Simulation summary

Task: estimate the rev-vdW-DF2 result for the reaction HCOOH* → HCOO* + H* on Mo(321) precovered with 2.4 (Cp) per nm² (1.67 nm² cell) (remark: this method missed its lab check on clean surfaces' barriers; the layer has a lower arrangement that the search missed; the clean surface's cell may differ in width).
Answer: energy of the transition state less that on the clean surface, both relative to the gas -0.20 eV

Q: What does r2SCAN+rVV10//rev-vdW-DF2 give for the reaction Cu(dmap)2* → Cu(CH3N(CH3)CH2C(CH3)O)(dmap)* + H* on Al-terminated θ-CuAl2(001) precovered with 21.9 Cu per nm² (1.83 nm² cell, dmap: 1-dimethylamino-2-propoxide) (remark: the same calculation in rev-vdW-DF2 missed its lab check on clean surfaces' barriers; the layer has a lower arrangement that the search missed; the barrier may be far too high, as the path may not begin at the reactant's lowest pose; the surface itself rearranges; the layer rearranges into a lower form than its reference; the layer is metastable; the clean surface was searched harder than the layer)?
A: The energy of the transition state less that on the clean surface, both relative to the gas is -0.20 eV.

Q: What does RPBE//rev-vdW-DF2 give for the reaction Ir(CH2CHCHCH2)(Cp)* → Ir(CH2CHCCH2)(Cp)* + H* on Ir(211) precovered with 1.6 (Cp) per nm² (1.82 nm² surface supercell) (remark: the clean surface was searched harder than the layer; it binds differently on the clean surface)?
A: The energy of the transition state less that on the clean surface, both relative to the gas is 0.75 eV.

Task: estimate the RPBE//rev-vdW-DF2 result for the reaction Rh(cod)(Cp)* → Rh(cyclo[CCHCHCHCH])(cod)* + H* on Rh(211) precovered with 7.9 NH per nm² (1.78 nm² cell, cod: 1,5-cyclooctadiene) (remark: it binds differently on the clean surface).
Answer: energy of the transition state less that on the clean surface, both relative to the gas 0.96 eV